Calculated properties

| Crystal | Space group | Case | Method | Remark | Result |
|---|---|---|---|---|---|
| Sr<sub>2</sub>ZnP<sub>2</sub> | Ibam, #72 | Vac<sub>Sr</sub>, under the most favorable growth conditions for the defect | r²SCAN+rVV10 with HSE06 band edges | - | defect formation energy at mid-gap 1.37 eV |
| Bi-IV | - | (001) slab, a half layer of Bi termination above Bi | r²SCAN+rVV10 | - | displacement of surface bismuth atoms away from the middle of the slab -0.79 Å |
| LiCaMgSiN<sub>3</sub> | C2/m, #12 | (110) slab, N termination above LiCa, from the bulk band edges | HSE06 hybrid DFT | - | EA -0.02 eV |
| Si(CN2)2 | Pn-3m | (100) surface, ending in half a plane of Si over 2 N | r2SCAN meta-GGA | - | E<sub>surf</sub> 1.56 J/m^2 |
| LaZn2PN4 | I-42m | (100) surface, ending in 2 N over LaZn2P | r2SCAN meta-GGA | - | energy of occupied surface states above the valence band maximum 0.53 eV; energy of the lowest unoccupied surface state below the CBM 0.60 eV; direction-averaged surface stress (tensile positive) 3.2 N/m |
| C15 CaPt<sub>2</sub> | Fd-3m, #227 | (110) slab, a half layer of Pt termination above CaPt | r2SCAN meta-GGA | - | E<sub>surf</sub> 1.48 J/m^2 |
| CaAgBi | P6<sub>3</sub>mc, #186 | Te<sub>Bi</sub> | HSE06 hybrid DFT | - | (+1/0) level relative to the valence band maximum 0.13 eV; (+1/0) level's depth below the conduction band minimum 0.00 eV |
| HfZrO4 | Pc | La on Hf's site next to Sc on Hf's site, an ordered alloy | HSE06 hybrid DFT | the host may rearrange around La_Hf–Sc_Hf(+2); the host may rearrange around La_Hf–Sc_Hf(+1) | (+2/+1) level relative to the valence band maximum 0.46 eV; (+2/+1) level's depth below the conduction band minimum 5.12 eV |
| CsCl-type YbAg | - | (100) slab, a half layer of Ag termination above Yb | r2SCAN meta-GGA | - | direction-averaged surface stress (tensile positive) 0.2 N/m |
| WMoNiB<sub>2</sub> | Imm2, #44 | (001) slab, NiB<sub>2</sub> termination above Mo | r2SCAN meta-GGA | - | vacuum work function 5.17 eV |
| LiSr<sub>3</sub>IrO<sub>6</sub> | C2/c, #15 | (001) slab, O termination above LiSr, from the bulk band edges | r2SCAN meta-GGA | - | valence band maximum below the vacuum level 3.68 eV |
| diamond-cubic Ge | - | Al<sub>Ge</sub>-O<sub>i</sub> associate | HSE06 hybrid DFT | shallow levels aren't counted | equilibrium charge state over the whole gap -1 e |
| CrNb<sub>4</sub>S<sub>8</sub> | P6<sub>3</sub>/mmc, #194 | (10-10) slab, a half layer of Nb termination above 2 S, 2 S, CrNb<sub>2</sub>, 2 S, 2 S, 2 Nb and 2 S | r2SCAN meta-GGA | - | vacuum work function 4.03 eV |
| Ba4Sn3O10 | I4/mmm | (105) surface, ending in half a plane of Ba2O over O | r2SCAN meta-GGA | - | E<sub>surf</sub> 1.56 J/m^2 |
| Li5ReO6 | C2/m | N on O's site, site 4i at 0.27 0 0.73, in the growth that favours it most | r²SCAN with HSE06 band edges | - | defect formation energy ΔH<sub>D</sub>,q (q = +3, E<sub>F</sub> = E<sub>V</sub>) -2.98 eV; defect formation energy ΔH<sub>D</sub>,q (q = +2, E<sub>F</sub> = E<sub>V</sub>) -1.21 eV; defect formation energy ΔH<sub>D</sub>,q (q = 0, E<sub>F</sub> = E<sub>V</sub>) 2.86 eV; defect formation energy ΔH<sub>D</sub>,q (q = -1, E<sub>F</sub> = E<sub>V</sub>) 4.59 eV |
| tetragonal SrMoO<sub>4</sub> | - | Mo<sub>Sr</sub> | r²SCAN with HSE06 band edges | - | no. of unpaired electrons for defect charge +4 0.00; no. of unpaired electrons for defect charge +3 1; no. of unpaired electrons for defect charge +2 2; no. of unpaired electrons for defect charge +1 3; no. of unpaired electrons for defect charge 0 0.00; no. of unpaired electrons for defect charge -1 1 |